Calculated properties

Crystal; Symmetry; Case; Method; Remark; Result
4H-SiC; -; Gd_Si center, 4H structure, k site of the Si sublattice, defect charge -1; DFT (PBEsol); from a small supercell, whose images affect the defect strongly; "on-site force constant of Gd along the softest direction 20.4 eV/Å²; middle eigenvalue of the on-site force-constant matrix of Gd 22.4 eV/Å²; on-site force constant of Gd along the stiffest direction 22.4 eV/Å²"
cubic C; Fd-3m, No. 227; Gd_C center, q = -1; DFT (PBEsol); from a small supercell, whose images affect the defect strongly; diagonal element of the isotropic on-site force-constant matrix of Gd 37.3 eV/Å²